Computed values

LAK ΔSCF on r²SCAN geometries predicts that an In atom (with a share of the trapped electrons; neighbours O at 2.21, 2.25, 2.26 and 2.28 Å; nearest metal In at 2.83 Å; 1.59 Å from the defect) at an O vacancy holding one H (charge -1; as H on metal; the missing O was bonded to 3 In and 1 Ga; nearest metals In at 1.6 Å, In at 1.8 Å, In at 2.2 Å, Zn at 3.5 Å and Ga at 3.6 Å) in amorphous form of InGaZnO<sub>4</sub> (remark: not checked against measurements; a learned potential made the glass; metals trap two of the electrons, and in HSE06 such forms are almost never as stable as charge +1; without the cell's charged background, about 0.2 eV higher per unit of positive charge) has an In 3d binding energy relative to the average for indium in the defect-free film of -0.03 eV.